First-principles data

rhombohedral Na$_4$CsH$_5$ (R$\bar{3}$m, No. 166) / r2SCAN meta-GGA / average electron effective mass 0.55 m_e
monoclinic BaPbHgO$_2$Cl$_2$ (Cm, No. 8), on the lattice of BaPbHgO2Br2 / HSE06 hybrid DFT / average electron effective mass 0.80 m_e
triclinic LiBaYICl$_5$ (P1, No. 1), on the lattice of LiBaBiICl5 / DFT (PBEsol) (remark: doubtful) / average electron effective mass 1.83 m_e
rhombohedral InAsF$_6$ (R$\bar{3}$, No. 148) / DFT (PBEsol) / average electron effective mass 0.89 m_e
rhombohedral BaTl$_2$Se$_2$O$_8$ (R$\bar{3}$m, No. 166) / r2SCAN meta-GGA / average electron effective mass 0.60 m_e
cubic CsRbNaYCl$_6$ (F$\bar{4}$3m, No. 216), -0.8% biaxial strain in the (001) plane / DFT (PBEsol) / average electron effective mass 1.34 m_e
monoclinic GeIn$_2$S$_4$ (C2/m, No. 12) / DFT (PBEsol) / average electron effective mass 0.22 m_e
trigonal SrTiV$_2$O$_8$ (P$\bar{3}$m1, No. 164), +3.6% biaxial strain in the (11-20) plane, other dimensions held / DFT (PBEsol) / average electron effective mass 1.07 m_e